PaGeSb (space group No. 129) by r²SCAN -> density 9.66 g/cm³, cohesive energy 4.69 eV/atom, states at Fermi level 0.578 per eV per atom
MgPt4Al4 (space group No. 166), wavelength: 633, thickness: 10 by GGA-PBE -> chroma C* 12, share of sunlight that a flat surface absorbs 34 %, share of daylight that a film 10 nm thick passes 38 %, width of the hyperbolic range of photon energy 0.00 eV